First-principles data

rev-vdW-DF2 run on CCHCHCHCCHC/Rh(111) finished: shortest C-Rh distance (adsorbate C, surface Rh) = 1.94 Å, longest C-C bond length in the adsorbate = 1.45 Å